Nb36RhSi23 [Pmm2, orthorhombic] by r²SCAN → density 7.12 g/cm³, energy above competing phases 45 meV/atom, cohesive energy 6.43 eV/atom, states at Fermi level 0.55 per eV per atom
ZrMoP [P-62m] by r²SCAN → formation energy -1.07 eV per atom
SrY2O4 [Pnma], Ca on Y's site by r2SCAN, against HSE06's band edges → defect's deepest level, from the nearer band edge 0.97 eV, dopant acceptor level above the valence-band top 0.97 eV
Y2Cd [I4/mmm] by r2SCAN+rVV10 → largest atomic moment 0.31 μB, magnetisation 0.00 T, size of the spin polarisation at Fermi level 0.00 %, lead of parallel spins over the best other order -9 meV per magnetic atom
keatite SiO2, B in an interstitial position (B_i) by r²SCAN → volume that one added B atom takes up 11.7 Å³, change of the cell's net moment with one B atom added 1 μB
W2As3 [C2/m] by r²SCAN → elongation of the equilibrium shape 1.06, flatness of the equilibrium shape 1.553, share of the equilibrium shape on its main form of face 41 %, mean surface energy of the equilibrium shape 0.99 J/m², formation energy of a 5 nm particle 0.055 eV per atom, sphericity of the equilibrium shape 0.84
AlSb15Br48 [Cm], (021) surface by r2SCAN+rVV10 → surface energy 0.17 J/m²
Ru5Rh [Cm], dilute Cu solute by GGA-PBEsol → heat of solution of Cu 0.75 eV, heat of solution of Cu at saturation 0.75 eV, change of volume by one atom of Cu -1.1 Å³, excess of the heat at saturation over that from the element 0.00 eV
RuPt7 [Fm-3m, cubic] by DFT-LDA → density 20.92 g/cm³, energy above competing phases 45 meV/atom, states at Fermi level 1.70 per eV per atom
Ta2Cr3Si [P63/mmc, hexagonal], (11-20) slab, no spin by r²SCAN → surface energy 3.27 J/m²
PdPt7 [Fm-3m, cubic], (211) slab by r²SCAN → surface energy 1.89 J/m²
V7Ga [I4/mmm, tetragonal] by GGA-PBEsol → density 6.74 g/cm³, energy above competing phases 63 meV/atom, states at Fermi level 1.55 per eV per atom